{"formula": "gaseous SiH2(SMe2)", "case": "name: (dimethyl sulfide)dihydridosilicon", "xc": "binary-encounter-Bethe (BEB) theory on G0W0 levels//ωB97X-D3(BJ)", "remark": "not checked against measurements", "total electron-impact ionization cross section at 8 eV [Å²]": 0.124, "total electron-impact ionization cross section at 10 eV [Å²]": 0.955, "total electron-impact ionization cross section at 12 eV [Å²]": 2.07, "total electron-impact ionization cross section at 15 eV [Å²]": 4.00, "total electron-impact ionization cross section at 20 eV [Å²]": 7.55, "total electron-impact ionization cross section at 30 eV [Å²]": 12.2}
{"formula": "gaseous Ru(NH2)2", "case": "name: diamidoruthenium", "xc": "binary-encounter-Bethe (BEB) theory on G0W0 levels//ωB97X-D3(BJ)", "remark": "not checked against measurements; a ground state's spin is unsure", "total electron-impact ionization cross section at 8 eV [Å²]": 0.125, "total electron-impact ionization cross section at 10 eV [Å²]": 0.977, "total electron-impact ionization cross section at 12 eV [Å²]": 2.24, "total electron-impact ionization cross section at 15 eV [Å²]": 4.09, "total electron-impact ionization cross section at 20 eV [Å²]": 6.92, "total electron-impact ionization cross section at 30 eV [Å²]": 10.5}
{"formula": "gaseous MgCp(NHtBu)", "case": "name: (tert-butylamido)(cyclopentadienyl)magnesium", "xc": "binary-encounter-Bethe (BEB) theory on Hartree-Fock orbitals with an ωB97M-V threshold", "remark": "not checked against measurements", "total electron-impact ionization cross section at 8 eV [Å²]": 0.129, "total electron-impact ionization cross section at 10 eV [Å²]": 0.989, "total electron-impact ionization cross section at 12 eV [Å²]": 2.21, "total electron-impact ionization cross section at 15 eV [Å²]": 4.59, "total electron-impact ionization cross section at 20 eV [Å²]": 10.2, "total electron-impact ionization cross section at 30 eV [Å²]": 18.5}
{"formula": "gaseous ZrCl(OMe)", "case": "name: chloro(methoxo)zirconium", "xc": "binary-encounter-Bethe (BEB) theory on G0W0 levels//ωB97X-D3(BJ)", "remark": "not checked against measurements; a ground state's spin is unsure", "total electron-impact ionization cross section at 8 eV [Å²]": 0.366, "total electron-impact ionization cross section at 10 eV [Å²]": 1.07, "total electron-impact ionization cross section at 12 eV [Å²]": 1.88, "total electron-impact ionization cross section at 15 eV [Å²]": 3.90, "total electron-impact ionization cross section at 20 eV [Å²]": 6.93, "total electron-impact ionization cross section at 30 eV [Å²]": 10.8}